{"formula": "vacant arsenic site near the boundary between the Al2O3 overlayer and gallium-terminated GaAs(001)", "case": "1.7 Å into the GaAs from interface 1, the upper cation-terminated (001) face of GaAs against Al2O3", "xc": "DFT-HSE06", "remark": "one site in one model; one charge is only metastable; the defect moves or rebonds away from this site; includes a wider rearrangement of the stack; this method missed its lab check", "energy of the +3/+2 transition level relative to the valence-band edge of GaAs [eV]": -0.43, "energy of the -1/-2 transition level relative to the valence-band edge of GaAs [eV]": 1.50}